DFT results

| compound | system | functional | remark | E_B(Y 3d5/2) (adsorbate-free surface E_vac = 0, calibrated to one experimental line) [eV] |
|---|---|---|---|---|
| α-cristobalite SiO2(101) with 4.9 single silanols per nm² | Y atom (in C12H14Y; bonded to 10 C, and to 2 O of the surface) of the adsorbed product of the step O-H* + Y(MeCp)3 → O-Y(MeCp)2* + MeCpH, coverage 0.61 per nm² | HSE06 ΔSCF on r2SCAN+rVV10 geometries | its lab check passed, but had no case like this; its calibration, in a metal, may not carry over; the product may have lower forms; less sure for a transition metal in a compound | 162.27 |